DFT results

1. KSrSb [P4/nmm]: rVV10 shear modulus (Hill average) 6.95 GPa, Young's modulus (Hill average) 18.27 GPa, elastic constant C11 29.86 GPa, elastic constant C12 3.39 GPa, elastic constant C13 13.42 GPa